Calculated properties

compound & symmetry & system & method & remark & result \\
\hline
AlIn3As4 & P-43m & Te_As center, ordered alloy, under the most favorable growth conditions for the defect, Δμ_Te = -0.35 eV and Δμ_As = -0.2 eV relative to the elemental phases & r²SCAN+rVV10 with HSE06 band edges & not checked against measurements & E_f(q = +1, E_F = E_VBM) -0.50 eV; formation energy for E_F in the middle of the band gap 0.02 eV \\
gas-phase dissociative electron attachment e⁻ + Ti(CH2tBu)Cl3 → Ti(CH2tBu)Cl2 + Cl⁻ & - & - & B2GP-PLYP-D3(BJ)//ωB97X-D3(BJ) & not checked against measurements & thermochemical onset at 0 K 0.88 eV \\
NH2/H-terminated AlN(10-10) (one NH2 on each top-layer Al, one H on each top-layer N) & - & N atom (in C4H13N2Si; bonded to 2 C and Si; accepting an H bond from N; one of 2 alike) of the adsorbed product of the step N-H* + SiH(NMe2)3 → N-SiH(NMe2)2* + HNMe2, surface coverage 1.08 nm⁻² & r²SCAN on r²SCAN+rVV10 geometries & the product may have lower forms & N Bader charge (ground state) -1.57 e; Q_Bader of N (final state, incl. core-hole charge) -1.35 e; Bader electrons gained by the adsorbate upon core-hole creation (overestimates the charge transfer) 0.12; initial-state ΔBE(N 1s) range across like atoms (max − min) 0.06 eV \\
α-cristobalite SiO2(101) with 4.9 single silanols per nm² & - & reaction O-Ni(C5H5)* + HCOOH → O-Ni(O2CH)* + CpH (co-reactant's ligand exchange; following O-H* + NiCp2 → O-Ni(C5H5)* + CpH; the grafted Ni is bonded to one O of the surface), 1.63 nm² cell & r²SCAN+rVV10 & - & Ni-O internuclear distance across the new bond in the optimized product structure 2.02 Å \\